When Ag incorporated on the Ti sublattice (Ag_Ti) in Ti2InN MAX phase (1 of 16 replaced) is calculated with SCAN+rVV10 (remark: doubtful: it includes the strain energy of another functional's geometry), the energy of substitution is 3.14 eV. We ran vdW-DF2 on trigonal Li9Mg2CoO3 (P-3m1) and found that its magnetization M is 0.06 Bohr magnetons per atom. When Mg substituting for Zn in Rh2Zn (I4/mmm) (1 in 9) is calculated with N12, the near-Fermi-level density of states (DOS, window half-width ≈ 0.4 eV) is 1.173 states/eV per atom. When neutral La on the Zr site (La_Zr) in monoclinic LaZr2CrN4 (P2_1/m) (32 atoms per supercell) is calculated with r2SCAN, the near-Fermi-level density of states (DOS, window half-width ≈ 0.4 eV) is 0.421 states/eV per atom, the spin polarization P close to the Fermi level is -5.84 % and the net magnetic moment of the simulation cell (spin only) is 8.153 μB. When Rh substituting for Sn in rutile SnO2 (P42/mnm) (1 in 16) is calculated with rSCAN (remark: doubtful: it includes the strain energy of another functional's geometry), the energy of substitution is 3.64 eV. We ran PBEsol0 on Zn incorporated on the Cd sublattice (Zn_Cd) (site 3 of 5) in monoclinic MgCd5S4Te2 (Cm) (1 of 15 replaced) and found that its theoretical widest gap in the density of states around EF is 2.374 eV and its theoretical energy separation between the highest filled and lowest empty states is 2.374 eV. When As incorporated on the P sublattice (As_P) in tetragonal TaP (I4_1md) (1 of 18 replaced) is calculated with HSE06, the theoretical energy separation between the highest filled and lowest empty states is 0.000 eV. Measurements on VB2 (P6/mmm) find a work function of 3.95 eV (thermionic constant term, thermionic emission). We ran PBEsol on the (10-11) hexagonal VB2 surface (3.9 Å slab) and found that its work function Φ is 4.89 eV.